Calculated properties

Q: What does RPBE on rescaled r2SCAN geometries give for the substitutional-interstitial Ni-B pair (Ni on the Cu site) in copper (Cu) (space group Fm-3m) (108-site cell, d_pair = 3.13 Å, 3 host neighbors in common, CN(B–Cu) = 6) (remark: not checked against measurements; the lone B has another site of nearly the same energy; may not be converged with the k-mesh)?
A: The binding energy Eb (positive values indicate an attractive interaction) is -0.018 eV.

Task: estimate the RPBE on rescaled r2SCAN geometries result for the Si-O pair (Si on Ru's site and interstitial O) in Ru (space group P63/mmc) (96-site supercell, 3.19 Å apart, sharing 2 host neighbours, O beside 4 Ru) (remark: not checked against measurements; may not be converged with the k-mesh).
Answer: binding energy Eb (positive values indicate an attractive interaction) -0.028 eV

Q: What does RPBE on rescaled r2SCAN geometries give for the H-S pair (interstitial H and S on Mo's site) in Mo (space group Im-3m) (108-site supercell, 3.76 Å apart, sharing 1 host neighbour, H beside 4 Mo) (remark: not checked against measurements)?
A: The binding energy Eb (positive values indicate an attractive interaction) is 0.072 eV.